First-principles data

When Fe3In4 [#12] (at 16 GPa) is calculated with PBEsol, the longest distance from In to its first shell of neighbours is 2.831 Å and the change in volume is -13.94 %.
We ran LDA on ordered Si0.5Ge0.25Sn0.25 [#25] (+4.5% biaxial strain in the (001) plane) and found that its energy relative to the unstrained cell is 33.06 meV/atom and its mean in-plane stress, positive in tension is 4.702 GPa.